First-principles data

Compound, Space group, System, Method, Remark, Result
Ti₈C₅ (titanium carbide), R-3m, r²SCAN geometry, r²SCAN + Boltzmann transport with a constant relaxation time, this method missed its lab check on Hall coefficients for a constant mean free path, "ordinary low-field Hall coefficient RH for B ∥ a at 295 K (negative for electrons) 7.33 ×10⁻¹⁰ m³/C; ordinary Hall coefficient R0 in the low-field limit (T = 295 K, H ∥ c, negative for electrons) 1.79 ×10⁻¹⁰ m³/C; ordinary RH at 295 K (low-field limit, directional average, negative if electron-like) 5.48 ×10⁻¹⁰ m³/C"
Mn at the Σ11 (113)[1-10] symmetric tilt grain boundary in fcc Rh, -, "solute in place of Rh, solute density per area 8.35 nm⁻²", PBEsol + Landauer transport, the same calculation in r2SCAN missed its lab check on pure metals' clean boundaries; what a magnetic solute adds depends strongly on the functional; may not be converged, impurity-induced excess boundary resistance (resistance × area) 0.235 fΩ m²; specific resistance 0.437 fΩ m²; R̄ 50.6 %; Landauer conductance divided by cross-sectional area 1.159 ×10¹⁵ S/m²
aqueous [Ba(C4H4O6)(H2O)7], -, "distorted bicapped square antiprismatic, singlet, ligand bound by 2 alcohol OH and 1 carboxyl O, protonated at coordinated alcohol O ×2; ligand, in any protonation state: L-tartrate", B3LYP-D4/C-PCM with no outer waters, -, shortest bond length from Ba to the ligand's alcohol OH 2.847 Å; longest bond length from Ba to the ligand's alcohol OH 2.921 Å; bond length r(Ba–O) to the ligand's carboxyl group 3.010 Å; shortest Ba–O(water) distance 2.829 Å; maximum Ba–O(water) bond length 2.921 Å
180° wall between polar domains on the (10-10) plane of wurtzite CuI, -, zigzag IDB* between domains of opposite polarity, PBEsol, not checked against measurements, polarization change across the domain wall 53.7 μC/cm²
bare TiN(100), -, "reaction MoCl5 → MoCl4* + Cl* at a full inhibitor layer of benzenethiol (bound by PhSH → C6H5S* + ½ H2; 2.8 per nm²), less one molecule per cell,, 1.78 nm² cell", optB88-vdW//r²SCAN+rVV10, "not checked against measurements; the inhibitors move aside, over an unknown barrier", energy change of reaction from isolated reactants to adsorbed products -4.31 eV
half-monolayer (2×1) phase of O in triply coordinated sites on Mo(110), -, "Cl atom (bonded to Mo; Cl-Mo 2.26 Å) of intact adsorbed MoCl5, adsorbed at a surface density of 0.89 × 10¹⁴ per cm²", PBEsol ΔSCF on r²SCAN+rVV10 geometries, "not checked against measurements; partly dissociated, with a bond stretched by over 18%; at best metastable, as a reacted form is lower; a charge-transfer final state, so the main line may lie higher", "BE(Cl 2p3/2) + Φ(adsorbate-free surface) − BE(Cl 2p3/2, Cl bonded to H in HCl gas) -4.22 eV"
β-Si3N4, P63/m, "interstitial Fe, charge -2, spin 1, about Cs symmetry, nucleus: Si with 4 N at 1.79 to 1.89 Å and 1 Fe at 2.29 Å, 2.29 Å from the atom with the most spin, mean of 2 alike", r²SCAN on HSE06 geometries, the isotropic part lacks core polarization, isotropic ²⁹Si hyperfine parameter A_iso 55.3 MHz; ²⁹Si anisotropic hyperfine parameter b (with A∥ = a + 2b) 1.77 MHz
amorphous InGaZnO_x (In/Ga/Zn molar ratio 1/1/4), -, "O atom (neighbours Ga at 1.85 Å (which has 4 O), Zn at 1.96 Å (3 O), Zn at 1.99 Å (3 O), Zn at 1.99 Å (4 O); 2.73 Å from the defect) at an O vacancy holding one H (charge +1; as H on metal; the missing O was bonded to 1 Ga and 3 Zn; nearest metals Ga at 1.7 Å, Zn at 1.9 Å, Zn at 2.5 Å, Zn at 2.6 Å and Zn at 3.2 Å)", HSE06 ΔSCF on r²SCAN geometries, "not checked against measurements; a learned potential made the glass; includes a lasting rearrangement of the glass; without the cell's charged background, about 0.2 eV higher per unit of positive charge", O 1s core-level binding energy shift relative to the O average in the defect-free film 0.25 eV